DFT results

With SevenNet-0 (machine-learned potential), we obtain for a neutral Ge vacancy ($\mathrm{V_{Ge}}$) (site 2 of 3) in Ge$_{3}$Si$_{5}$ (space group Cm) (Ge-rich case, periodic cell with 32 atoms) a defect formation energy of 2.25 eV.

With DFT-PBE, we obtain for a neutral O self-interstitial ($\mathrm{O_{i}}$) in cristobalite-type BPO$_{4}$ (space group I$\bar{4}$) (relative to the pure elements, supercell of 48 atoms) a defect formation energy of 2.68 eV.